First-principles data

| Compound | Space group | System | Functional | Result |
|---|---|---|---|---|
| MoTaNb₂ | C2/m | - | DFT-PBEsol | bulk modulus 211 GPa |
| In₄Y₃LaO₁₂ | Pm | - | SevenNet-0 (machine-learned potential) | formation energy -2.55 eV per atom |
| Ti₄S₅Se₃ | Pm | - | BEEF-vdW | atomic volume 22.1 Å^3/atom |
| Al₄Co₆NbTa | I4/mmm | ε_biax = -0.75% in the (001) plane | DFT (LDA) | density of states N(E) averaged over approximately EF ± 0.4 eV 0.590 states/eV per atom |